Computed values

| crystal | space group | method | remark | result |
|---|---|---|---|---|
| RuMg2NaH7 | P6_3/mmc | r2SCAN meta-GGA | - | calculated direct band gap 3.47 eV |
| RuHo4Br5 | P4_2/nnm | HSE06 hybrid DFT | 4f levels left out | calculated direct band gap 0.87 eV |
| Fr4IBr3 | Cmmm | r2SCAN+rVV10 | - | calculated direct band gap 4.07 eV; calculated band-gap energy (incl. SOC) 3.77 eV; calculated minimum direct band gap with spin-orbit coupling 3.77 eV |
| PaV(PO4)2 | P-3m1 | HSE06 hybrid DFT | - | calculated direct band gap 2.14 eV |
| NbBO4 | I-4 | HSE06 hybrid DFT | - | calculated direct band gap 6.21 eV; calculated band-gap energy (incl. SOC) 6.03 eV |
| PaCl4F | I4/m | HSE06 hybrid DFT | - | calculated direct band gap 4.04 eV; calculated band-gap energy (incl. SOC) 3.77 eV; calculated minimum direct band gap with spin-orbit coupling 3.88 eV |
| NiTiVS4 | Cm | HSE06 hybrid DFT | - | calculated direct band gap 1.06 eV |
| PuLa6O12 | R-3 | HSE06 hybrid DFT | - | calculated direct band gap 2.77 eV |